First-principles data

Calculations on an O atom (bonded to Ru) of intact adsorbed RuO4 on clean monoclinic HfO₂(001) slab (adsorbate coverage of 0.95 per nm²) with r2SCAN on r2SCAN+rVV10 geometries (remark: the surface is metastable, as it has a lower form; a bond of the surface opens) yield a net Bader charge of the oxygen atom in the ground state of -0.51 e. With rev-vdW-DF2, we obtain for the N(CH₃)₂/RhAl(110) adsorption system (Al/Rh-terminated, 15.8 Al/nm² preadsorbed) (A = 1.01 nm²) (remark: this method missed its lab check on clean surfaces; the surface itself rearranges) a formation energy E_f with respect to gaseous CH₄, NH₃ and H₂ of 0.78 eV and an adsorption energy penalty vs. the clean surface (positive = weaker binding) of -0.57 eV. Calculations on an O atom (bonded to 1 In and 3 Zn; 3.35 Å from the defect) at an O vacancy (charge 0; the missing O was bonded to 1 In and 2 Zn; nearest metals Zn at 1.2 Å, In at 1.8 Å, Zn at 2.5 Å, Zn at 3.3 Å and Zn at 3.3 Å) in amorphous In-Ga-Zn oxide (In:Ga:Zn = 2:1:3) with HSE06 on r2SCAN geometries (remark: such values missed their lab check; a learned potential made the glass) yield a ¹⁷O NMR quadrupolar coupling parameter C_Q of 2.70 MHz. Calculations on an ordered monolayer of the carboxylic acid C11H5F17O2 (R-COOH → RCOO* + ½ H2, R = 1H,1H,2H,2H-perfluorodecyl) on clean NiAl(110) surface with BEEF-vdW on rev-vdW-DF2 geometries (remark: not checked against measurements; a small difference, which magnifies errors) yield a ΔE per added molecule (2.47 → 2.89 molecules/nm², ΔE < 0 favorable) of -2.5 eV and a ΔE per added molecule (2.89 → 3.46 molecules/nm², ΔE < 0 favorable) of -2.1 eV. With DFT-r2SCAN, we obtain for an As_2O≡Ga• centre near the interface of Al₂O₃ on cation-terminated In₀.₅Ga₀.₅As(001) (0.5 Å into the In0.5Ga0.5As from interface 1, the upper cation-terminated (001) face of In0.5Ga0.5As against Al2O3, total charge 0, reaction: Ga• + HF → Ga-F + H) (remark: one path at one site in one model; the released atom ends up bonded, not free; an end point may not be fully relaxed; the path dips below its start; the reactants have a lower arrangement; not checked against measurements) an energy change from the isolated neutral dangling bond and gaseous HF to the initial state of -0.43 eV. Calculations on interstitial H near the interface of SiO2 on the polar faces of Al0.25Ga0.75N (2.6 Å into the Al0.25Ga0.75N from interface 2, the N face, (000-1), of Al0.25Ga0.75N against SiO2, bonded to 1 N at charge +1, bonded to 3 Al at charge -1) with HISS (remark: one site in one model; shallow levels aren't counted; its depth differs with its charge) yield an energetically favoured charge state with EF at the top of the Al₀.₂₅Ga₀.₇₅N valence band of 1 e and a favored charge state under n-type-limit conditions, EF = EC of Al₀.₂₅Ga₀.₇₅N of -1 e. With DFT-r2SCAN, we obtain for the metal atom (of those within 4 Å) whose 1s level changes most at an O vacancy (charge +2) in a-InZnO (In:Zn = 1:5) (remark: such values missed their lab check; a learned potential made the glass; some sites aren't minima in HSE06; some sites include a lasting rearrangement of the glass) a mean absolute ⁶⁷Zn quadrupolar coupling constant C_Q over 24 sites where that atom is Zn of 43.9 MHz, a lower end of the range of ⁶⁷Zn C_Q magnitudes across 24 sites occupied by zinc of 11.9 MHz, a maximum magnitude of the ⁶⁷Zn quadrupolar coupling constant C_Q over 24 sites where that atom is Zn of 58.7 MHz, a spread (1 s.d.) in the absolute value of the nuclear quadrupole coupling constant C_Q of ⁶⁷Zn among 24 sites where the atom is zinc of 14.4 MHz, a mean absolute value of C_Q(Zn-67) over the 16 sites bonded to 3 O of 52.6 MHz and a mean absolute value of C_Q(Zn-67) over the 8 sites bonded to 4 O of 26.6 MHz. Calculations on P_C at the C core of the basal-plane 30° Shockley partial dislocation in hexagonal CSi [P6₃mc] (4H polytype, Burgers vector 1/3⟨1-100⟩, line along ⟨11-20⟩, glide plane (0001), core structure: glide set, with its core atoms paired along the line, one defect per 12.3 Å of line) with dielectric-dependent r2SCAN hybrid on r2SCAN geometries (remark: the same calculation in r2SCAN missed its lab check in Si) yield a segregation energy to the dislocation for charge state +1, sign chosen so that positive means attraction of 1.32 eV.